First-principles data

PBEsol ΔSCF on r²SCAN+rVV10 geometries run on clean Ir(111), N atom (bonded to 2 C and Zr, and to Ir of the surface; one of 2 alike) of intact adsorbed Zr(NEtMe)4, surface coverage 0.63 nm⁻² (remark: not checked against measurements) finished: core-level N 1s binding-energy shift (relative to N bonded to 2 C and Zr in gaseous Zr(NEtMe)4, after adding the adsorbate-free surface's work function) = 0.84 eV
HSE06 ΔSCF run on GaN(0001)–HfO2 interface structure, N atom (bonded to 4 Ga at 1.88 to 2.04 Å; 1.9 Å from the defect's centre; 1.5 Å into the GaN from the interface at the Ga face (0001) of GaN) at a Ga dangling bond (backed by three N) (charge +1; 1.2 Å into the GaN from the interface at the Ga face (0001) of GaN) in a stack (remark: atoms' shifts narrowly missed their lab check; one small model of the interface) finished: ΔBE(N 1s) vs. the interior average of defect-free GaN = 0.82 eV
r²SCAN ΔSCF on r²SCAN+rVV10 geometries run on amorphous InGaZnO4 with 6.9 OH per nm², N atom (in C8H19N2OW; bonded to C and W, and to Ga of the surface) of the adsorbed product of the step O-W(NtBu)2(NMe2)* + H2O → O-W(NtBu)2(OH)* + HNMe2 (earlier: W(NtBu)2(NMe2)2 binds at O-H and loses NMe2 as HNMe2), coverage 0.86 per nm² (remark: not checked against measurements; one small patch, and a learned potential made the glass; the surface is metastable, as it has a lower form; the product may have lower forms) finished: core-level N 1s binding-energy shift (relative to N bonded to C and W in gaseous W(NtBu)2(NMe2)2) = 0.04 eV, initial-state part of the N 1s shift (relative to N bonded to C and W in gaseous W(NtBu)2(NMe2)2) = 0.84 eV, final-state (screening) part of the N 1s shift (relative to N bonded to C and W in gaseous W(NtBu)2(NMe2)2) = -0.80 eV
r²SCAN ΔSCF on HSE06 geometries run on Si3N4 on the polar planes of Al0.25Ga0.75N, N atom (bonded to 1 N at 1.65 Å, 2 Si at 1.75 to 1.86 Å and 1 Ga at 2.10 Å; 3.4 Å from the defect's centre; 1.3 Å into the amorphous Si3N4 from the interface at the metal face (0001) of Al0.25Ga0.75N) at an N dangling bond (backed by two Si and one Al) with Se in place of the N (charge +2; 1.4 Å into the amorphous Si3N4 from the interface at the metal face (0001) of Al0.25Ga0.75N) in a stack (remark: atoms' shifts narrowly missed their lab check; one small model of the interface; includes a wider rearrangement of the stack; its carriers may lie in a trap of the stack's own; a bond of the stack has broken; a final state kept from drawing electrons into an empty level) finished: N 1s chemical shift relative to the same atom in the absence of the defect = 3.05 eV
r²SCAN ΔSCF on r²SCAN+rVV10 geometries run on bixbyite-phase In2O3(111) after hydroxylation, with 3.4 OH/nm² in bridging positions, N atom (in C8H24N4Ta; bonded to 2 C and Ta) of the adsorbed product of the step O-H* + Ta(NMe2)5 → O-Ta(NMe2)4* + HNMe2, surface coverage 0.56 nm⁻² (remark: not checked against measurements; the product may have lower forms) finished: N 1s BE shift, ref. N bonded to 2 C and Ta in gaseous Ta(NMe2)5, averaged over 5 such atoms = 0.17 eV, initial state contribution to the N 1s XPS shift relative to N bonded to 2 C and Ta in Ta(NMe2)5 vapour, mean of 5 such atoms = 0.93 eV, screening part of the nitrogen 1s chemical shift, ref. N bound to 2 C and Ta in gaseous PDMAT, averaged over 5 such atoms = -0.76 eV
r²SCAN ΔSCF run on 4H-silicon carbide, defect pair of N at the C position and Al at the Si position, 4H polytype, charge 0, on the Si site with 4 C at 1.88 to 1.89 Å and the C site with 4 Si at 1.88 to 1.90 Å, atom: N with 3 Si at 1.86 to 1.87 Å and 1 Al at 2.00 Å, part of the defect (remark: such values missed their lab check) finished: N 1s core-level shift with respect to N_C in the +1 charge state = -0.83 eV, initial-state contribution to the N 1s core-level shift relative to substitutional N on the C site in charge state +1 = -0.97 eV, core-hole screening contribution to the N 1s binding-energy shift with respect to substitutional N_C with charge +1 = 0.14 eV
PBEsol ΔSCF on r²SCAN+rVV10 geometries run on bare Co(0001), N atom (bonded to N and C, and to 2 Co of the surface) of intact adsorbed benzotriazole, coverage 1.19 per nm² (remark: not checked against measurements) finished: core-level N 1s binding-energy shift (relative to N bonded to N and C in gaseous benzotriazole, after adding the adsorbate-free surface's work function) = -0.49 eV
HSE06 ΔSCF on r²SCAN+rVV10 geometries run on hydroxylated monoclinic HfO2(001) surface (7.6 bridging OH/nm²), N atom (bonded to N) of intact adsorbed N2O, surface coverage 0.95 nm⁻² (remark: not checked against measurements; less sure, as electrons probably drifted into a level that the hole pulls down) finished: N 1s core-electron binding energy shift (ΔCEBE) relative to N bound to N in an isolated N2O molecule = -0.97 eV
HSE06 ΔSCF on r²SCAN+rVV10 geometries run on hydrogen-passivated Si(110) surface with one H per outermost Si atom, N atom (in F2HN, which has no bond to the surface; bonded to H and 2 F; donating an H bond to F) of reacted NF3 (split into F2HN (with H from the slab, with no bond to the surface) and F (on Si)), surface coverage 0.80 nm⁻² (remark: not checked against measurements; other products may be lower; less sure, as electrons probably drifted into a level that the hole pulls down; a charge-transfer final state, so the main line may lie higher) finished: N 1s chemical shift referenced to the nitrogen atom bonded to 3 F in the free NF3 molecule = -5.82 eV
HSE06 ΔSCF on r²SCAN+rVV10 geometries run on β-Si3N4(0001) with 6.0 OH and 6.0 NH per nm², N atom (in C8H25N4Ti; bonded to 2 C and Ti; one of 3 alike) of reacted Ti(NMe2)4 (turned into C8H25N4Ti (with H from the slab, on O)), coverage 0.67 per nm² (remark: not checked against measurements; the surface is metastable, as it has a lower form; other products may be lower) finished: N 1s photoemission binding-energy shift ΔE_b from the N site bonded to 2 C and Ti in an isolated TDMAT molecule = 0.05 eV
r²SCAN ΔSCF on HSE06 geometries run on GaN(1-100)–SiO2 interface structure, N atom (bonded to 1 Si at 1.78 Å and 3 Ga at 1.89 to 1.99 Å; 1.9 Å from the defect's centre; 0.9 Å into the GaN from the interface) at a Ga dangling bond (backed by three N) (charge +1; 1.0 Å into the GaN from the interface) in a stack (remark: atoms' shifts narrowly missed their lab check; one small model of the interface) finished: N 1s chemical shift relative to the same atom in the absence of the defect = 1.08 eV
HSE06 ΔSCF run on GaN(0001)–Al2SiO5 interface structure, N atom (bonded to 1 H at 1.01 Å and 3 Ga at 1.95 to 1.96 Å; bonded to the added H; 6.4 Å into the GaN from the interface at the N face (000-1) of GaN) at interstitial H (charge +1; 5.4 Å into the GaN from the interface at the N face (000-1) of GaN) in a stack (remark: atoms' shifts narrowly missed their lab check; one small model of the interface) finished: N 1s chemical shift relative to the same atom in the absence of the defect = 1.27 eV
r²SCAN ΔSCF run on orthorhombic-phase Hf0.5Zr0.5O2 with TiN(111) top and bottom electrodes and 5.6 O atoms added per nm², N atom (bonded to 6 Ti at 2.05 to 2.11 Å; 3.0 Å from the defect's centre; 1.1 Å into the electrode from the electrode's outer plane that the polarization points towards) at F on N's site (1.0 Å into the electrode from the electrode's outer plane that the polarization points towards) in a stack (remark: atoms' shifts narrowly missed their lab check; one small model of the interface; the oxide has a head-to-head domain wall) finished: N 1s chemical shift relative to the same atom in the absence of the defect = 0.24 eV
r²SCAN ΔSCF on HSE06 geometries run on GaN(0001)–Al2O3 interface structure, N atom (bonded to 3 Ga at 1.83 to 1.84 Å; 2.1 Å from the defect's centre; 4.2 Å into the GaN from the interface at the Ga face (0001) of GaN) at a Ga vacancy (charge -3; 3.4 Å into the GaN from the interface at the Ga face (0001) of GaN) in a stack (remark: atoms' shifts narrowly missed their lab check; one small model of the interface; the glass has partly ordered; includes a wider rearrangement of the stack) finished: N 1s chemical shift relative to the same atom in the absence of the defect = -2.43 eV
r²SCAN ΔSCF on r²SCAN+rVV10 geometries run on bare Cu(111), N atom (bonded to C and W) of intact adsorbed W(NtBu)2(NMe2)2, coverage 0.67 per nm² (remark: not checked against measurements; a charge-transfer final state, so the main line may lie higher) finished: core-level N 1s binding-energy shift (relative to N bonded to C and W in gaseous W(NtBu)2(NMe2)2, after adding the adsorbate-free surface's work function) = 0.10 eV, final-state (screening) part of the N 1s shift (relative to N bonded to C and W in gaseous W(NtBu)2(NMe2)2, after adding the adsorbate-free surface's work function) = -1.99 eV
HSE06 ΔSCF on r²SCAN geometries run on zirconium silicate (I41/amd, #141), defect pair of N at the O position and N at the O position, charge 0, atom: N with 1 N at 1.52 Å, 1 Si at 1.70 Å and 1 Zr at 2.07 Å, part of the defect (remark: such values missed their lab check) finished: N 1s core-level shift with respect to N_O in the -1 charge state = 2.47 eV
RPBE ΔSCF on r²SCAN+rVV10 geometries run on clean (001)-oriented C54 TiSi2 surface, N atom (in C6H18HfN3; bonded to 2 C and Hf, and to Ti of the surface; one of 2 alike) of reacted HfCp(NMe2)3 (split into C6H18HfN3 (on Si and Ti) and C5H5 (on Ti)), surface coverage 0.64 nm⁻² (remark: not checked against measurements; the thin slab distorts; the surface is metastable, as it has a lower form; other products may be lower) finished: core-level N 1s binding-energy shift (relative to N bonded to 2 C and Hf in gaseous HfCp(NMe2)3, a mean over 3 such atoms, after adding the adsorbate-free surface's work function) = -0.77 eV
PBEsol ΔSCF on r²SCAN geometries run on wurtzite aluminum nitride, defect pair of Zr at the Al position and Ti at the Al position, charge -2, atom: N with 2 Al at 1.78 Å, 1 Zr at 2.09 Å and 1 Ti at 2.10 Å, 2.1 Å from the defect (remark: such values missed their lab check; less sure, as charge may have moved towards the hole) finished: N 1s XPS chemical shift relative to the defect-free host = -2.15 eV
RPBE ΔSCF on r²SCAN+rVV10 geometries run on clean W(110), N atom (in H3N2; bonded to 2 H and N, and to W of the surface) of the adsorbed product of the step N2H4 → NHNH2* + H* (N2H4 dissociates at a bond to H), surface coverage 0.88 nm⁻² (remark: not checked against measurements; the product may have lower forms) finished: N 1s binding energy shift with respect to N bound to 2 H and another N in gaseous N2H4 (adsorbate-free surface's work function added) = -0.63 eV
PBEsol ΔSCF on r²SCAN+rVV10 geometries run on SiO2(101) (α-cristobalite, OSiMe3: 2.4 nm⁻², OH: 2.4 nm⁻²), N atom (in a molecule with no bond to the surface; bonded to 2 C) of intact adsorbed 1,2,4-triazole, surface coverage 0.61 nm⁻² (remark: not checked against measurements; one of several forms of this termination) finished: core-level N 1s binding-energy shift (relative to N bonded to 2 C in gaseous triazole) = -1.03 eV
r²SCAN ΔSCF on r²SCAN+rVV10 geometries run on hydroxylated wz-ZnO(0001) (5.6 μ-OH nm⁻²), N atom (in C7H19N2Sn; bonded to 2 C and Sn, and to Zn of the surface; one of 2 alike) of the adsorbed product of the step O-H* + Sn(iPr)(NMe2)3 → O-Sn(iPr)(NMe2)2* + HNMe2, surface coverage 0.92 nm⁻² (remark: not checked against measurements; the slab has an unscreened polarization field; the product may have lower forms) finished: core-level N 1s binding-energy shift (relative to N bonded to 2 C and Sn in gaseous Sn(iPr)(NMe2)3) = -1.72 eV, initial-state part of the N 1s shift (relative to N bonded to 2 C and Sn in gaseous Sn(iPr)(NMe2)3) = -0.47 eV, final-state (screening) part of the N 1s shift (relative to N bonded to 2 C and Sn in gaseous Sn(iPr)(NMe2)3) = -1.25 eV
PBEsol ΔSCF on r²SCAN geometries run on TiN(001)/m-HfO2(010)/TiN(001) stack with 7.5 extra O atoms per nm², N atom (bonded to 6 Ti at 2.08 to 2.25 Å; 2.8 Å from the defect's centre; 4.4 Å into the electrode from the electrode's other outer plane) at an N vacancy (4.4 Å into the electrode from the electrode's outer plane) in a stack (remark: atoms' shifts narrowly missed their lab check; one small model of the interface) finished: N 1s chemical shift relative to the same atom in the absence of the defect = -0.04 eV, initial-state contribution to the N 1s core-level shift relative to the same atom without the defect = -0.05 eV, screening part of the defect-induced N 1s core-level shift (same atom, with vs. without the defect) = 0.01 eV
r²SCAN ΔSCF run on cubic boron nitride, Sc at the B position, charge 0, atom: N with 3 B at 1.51 Å and 1 Sc at 1.89 Å, 1.9 Å from the defect (remark: such values missed their lab check) finished: N 1s XPS chemical shift relative to the defect-free host = -1.16 eV, initial-state N 1s binding-energy shift with respect to the pristine crystal = -1.14 eV, final-state relaxation contribution to the N 1s BE shift from the perfect-lattice value = -0.02 eV
HSE06 ΔSCF run on Si3N4 on Si(001), N atom (bonded to 3 Si at 1.75 to 1.78 Å; 2.4 Å from the defect's centre; 1.7 Å into the amorphous Si3N4 from the interface) at an N vacancy (charge +1; 1.6 Å into the amorphous Si3N4 from the interface) in a stack (remark: atoms' shifts narrowly missed their lab check; one small model of the interface) finished: N 1s chemical shift relative to the same atom in the absence of the defect = 0.46 eV